[DFT-r2SCAN] orthorhombic BaPdSb2 [Cmcm]: ħω_ph at 50% of cumulative ρ(77 K) = 8.4 meV
[r²SCAN+U] eskolaite (Cr2O3), 300 K: third- to second-order force ratio F_3/F_2 in percent at classical thermal displacements = 13, percent 4-phonon contribution to τ⁻¹ of heat-carrying phonons = 2, percentage contribution of tunneling to thermal conductivity = 0.00
[DFT-r2SCAN] hexagonal W2N [P63/mmc]: Drude plasma energy = 5.6 eV, v_F,rms = 0.52 ×10⁶ m/s, logarithmic moment ω_ln of the Eliashberg function = 20 meV, coupling-weighted RMS phonon energy = 29 meV, EPC constant λ × second moment of the phonon energy ⟨ω²⟩ = 500 meV², median phonon energy weighted by α²F(ω)/ω = 19 meV
[DFT-r2SCAN] hexagonal RbZnBe3F9 [P-6c2]: clamped-ion dielectric permittivity ε(∞) = 1.88, ε_ion = 2.68, refractive index (RI) = 1.37, Δn = 0.007, normal-incidence reflectance below the band gap = 0.025, electronic contribution to the polarizability = 10.1 Å³ per formula unit
[HSE06 with spin–orbit coupling] rhombohedral MgS [R3m], n-type carriers: Seebeck coefficient (1e+18 cm⁻³ doping, 900 K) = -469 μV K⁻¹, Seebeck coefficient (1e+19 cm⁻³ doping, 900 K) = -274 μV K⁻¹, Seebeck coefficient (1e+20 cm⁻³ doping, 900 K) = -110 μV K⁻¹
[DFT-r2SCAN] TiCuGe [Pnma]: ρ_a(300 K) = 40 μΩ cm, 300 K resistivity in the b direction = 80 μΩ cm, electrical resistivity along the c axis at 300 K = 67 μΩ cm
[r²SCAN+rVV10] tetragonal Rb2Ba6Sb5HO [I4/mcm]: 298 K rms displacement ⟨u_c²⟩^(1/2) of rubidium atoms = 0.141 Å, rms thermal displacement of Rb atoms normal to the c axis at 298 K = 0.165 Å, 298 K rms displacement ⟨u_c²⟩^(1/2) of barium atoms = 0.132 Å, rms thermal displacement of Ba atoms normal to the c axis at 298 K = 0.118 Å, 298 K rms displacement ⟨u_c²⟩^(1/2) of antimony atoms = 0.136 Å, rms thermal displacement of Sb atoms normal to the c axis at 298 K = 0.115 Å
[r²SCAN+rVV10] orthorhombic K3Fe2Se4 [Pnma], 300 K: phonon frequency at which cumulative κ_lat reaches 50% of the total = 29 cm-1, phonon frequency at which cumulative κ_lat reaches 90% of the total = 100 cm-1
[DFT-r2SCAN] orthorhombic Y2ScN3 [Immm]: energy above the convex hull = 59 meV/atom, atomisation energy per atom = 6.41 eV per atom, theoretical density = 5.39 g/cm^3
[DFT-r2SCAN] monoclinic Li2BeSiO4 [Pc]: rms displacement u_rms of Li along [100] at T = 298 K = 0.103 Å, r.m.s. amplitude of vibration of lithium parallel to the b axis at 298 K = 0.097 Å, 298 K rms displacement ⟨u_c²⟩^(1/2) of lithium atoms = 0.097 Å, rms displacement u_rms of Be along [100] at T = 298 K = 0.072 Å, r.m.s. amplitude of vibration of beryllium parallel to the b axis at 298 K = 0.072 Å, 298 K rms displacement ⟨u_c²⟩^(1/2) of beryllium atoms = 0.073 Å
[PBEsol with spin–orbit coupling] hexagonal Ir2B3 [P63/mmc]: critical temperature T_c (Coulomb pseudopotential μ* = 0.10) = 4.1 K, critical temperature T_c (Coulomb pseudopotential μ* = 0.16) = 2.1 K
[HSE06 with spin–orbit coupling] CsAuF6 [R-3], electrons (remark: The electrons are so heavy that they may hop rather than move in bands, which the calculation assumes): Seebeck coefficient (1e+18 cm⁻³ doping, 300 K) = -802 μV K⁻¹, Seebeck coefficient (1e+19 cm⁻³ doping, 300 K) = -603 μV K⁻¹, Seebeck coefficient (1e+20 cm⁻³ doping, 300 K) = -405 μV K⁻¹, Seebeck coefficient (1e+21 cm⁻³ doping, 300 K) = -209 μV K⁻¹
[DFT-r2SCAN] tetragonal MgCdZn2S4 [I-42m]: phonon contribution to the Helmholtz free energy (T = 50 K) = 39 meV/atom, phonon contribution to the Helmholtz free energy (T = 100 K) = 35 meV/atom, phonon contribution to the Helmholtz free energy (T = 200 K) = 19 meV/atom, phonon contribution to the Helmholtz free energy (T = 298 K) = -8 meV/atom, phonon contribution to the Helmholtz free energy (T = 600 K) = -130 meV/atom, phonon contribution to the Helmholtz free energy (T = 1000 K) = -351 meV/atom
[DFT-r2SCAN] tetragonal Ba2Ag2TeSF2 [P4mm] (remark: without LO-TO splitting): top zone-centre optical mode = 272 cm-1
[r²SCAN+U and HSE06] triclinic MgV3O6 [P1] (remark: signs depend on the cell's orientation): piezoelectric charge constant (d21) = -0.8 pC/N, piezoelectric charge constant (d22) = -6.2 pC/N, piezoelectric charge constant (d23) = 0.6 pC/N, piezoelectric charge constant (d24) = 9.7 pC/N, piezoelectric charge constant (d25) = 5.8 pC/N, piezoelectric charge constant (d26) = -12.2 pC/N
[DFT-r2SCAN] La2O2(SO4) [C2/c], at 300 K: third- to second-order force ratio F_3/F_2 in percent at classical thermal displacements = 14, percent 4-phonon contribution to τ⁻¹ of heat-carrying phonons = 12, percentage contribution of tunneling to thermal conductivity = 9
[r²SCAN+rVV10] orthorhombic CH3KN2O [Pbca] (remark: without LO-TO splitting): top zone-centre optical mode = 3479 cm-1
[r²SCAN+rVV10] orthorhombic InOCl [Pmmn], 300 K: phonon frequency at which cumulative κ_lat reaches 50% of the total = 48 cm-1, phonon frequency at which cumulative κ_lat reaches 90% of the total = 224 cm-1
[r²SCAN+rVV10] orthorhombic GeO [Pmn21]: computed E_g (nonpolar reference) = 1.02 eV
[HSE06 with spin–orbit coupling] rhombohedral AgAuF6 [R-3], n-type carriers: Seebeck coefficient (1e+18 cm⁻³ doping, 300 K) = -672 μV K⁻¹, Seebeck coefficient (1e+19 cm⁻³ doping, 300 K) = -473 μV K⁻¹, Seebeck coefficient (1e+20 cm⁻³ doping, 300 K) = -277 μV K⁻¹, Seebeck coefficient (1e+21 cm⁻³ doping, 300 K) = -101 μV K⁻¹
[HSE06 with spin–orbit coupling] SbN2F5 [Immm], electrons: Seebeck coefficient (1e+18 cm⁻³ doping, 900 K) = -683 μV K⁻¹, Seebeck coefficient (1e+19 cm⁻³ doping, 900 K) = -485 μV K⁻¹, Seebeck coefficient (1e+20 cm⁻³ doping, 900 K) = -290 μV K⁻¹, Seebeck coefficient (1e+21 cm⁻³ doping, 900 K) = -121 μV K⁻¹
[r²SCAN+U] orthorhombic perovskite DyCoO3, 300 K: median MFP of heat-carrying phonons = 75 nm, median speed of heat-carrying phonons = 3.2 km/s, median relaxation time of heat-carrying phonons = 20 ps
[r²SCAN+U+rVV10] monoclinic CsTi2Cl7 [P21/m], 600 K: phonon frequency at which cumulative κ_lat reaches 50% of the total = 32 cm-1, phonon frequency at which cumulative κ_lat reaches 90% of the total = 295 cm-1
[DFT-r2SCAN] rhombohedral Ta3C2 [R-3m]: formation energy from the elements = -0.71 eV per atom